Formula, Case, Method, Remark, "Largest cavity radius, center to nearest nucleus [Å]"
Σ17 [001] symmetric tilt boundary with (410) boundary planes in CsCl-type RuAl, -, r2SCAN, a lower structure may exist, 2.15
the Σ5 (430)/(100)[001] asymmetric tilt grain boundary in fluorite CoSi2, -, r2SCAN, may include another fault beside the boundary; a lower structure may exist, 2.43
(21-31) TB in h.c.p. Ru, -, r2SCAN, -, 2.09
the Σ3 (11-1)/(-1-15)[1-10] asymmetric tilt grain boundary in diamond-cubic C, -, r2SCAN, a lower structure may exist; the boundary was relaxed in a higher electronic state, 1.87
Σ37 (743)[-111] symmetric tilt grain boundary in diamond-cubic Si, -, r2SCAN, may depend on the cell's size, 2.88
(30-32)[1-210] symmetric tilt grain boundary in hcp Re, -, r2SCAN, -, 2.15
the Σ31 (7-32)[11-2] symmetric tilt grain boundary in CsCl-type NiAl, -, r2SCAN, a lower structure may exist, 2.05
the Σ3 (110) twist grain boundary in fcc Ir, -, r2SCAN, -, 2.08
(021) twin boundary of C54-type TiSi2, with a the shortest axis and c the longest, r2SCAN, -, 2.36
the Σ7 (321)[-111] symmetric tilt grain boundary in rock-salt TiN, -, r2SCAN, -, 1.97
Σ41 (910)[001] symmetric tilt grain boundary in fcc Rh, -, r2SCAN, -, 2.32
bcc W Σ57 (774)[1-10] symmetric tilt grain boundary, -, r2SCAN, -, 2.16
Σ51 [1-10](551) symmetrical tilt grain boundary in face-centered cubic gold, -, r2SCAN, a lower structure may exist, 2.26
(210) twin boundary in m-ZrO2, -, r2SCAN, -, 2.17
(312) twin boundary in rutile SnO2, -, r2SCAN, a lower structure may exist; may depend on the cell's size, 2.11
Σ59 (553)[1-10] symmetric tilt grain boundary in fluorite NiSi2, -, r2SCAN, -, 2.50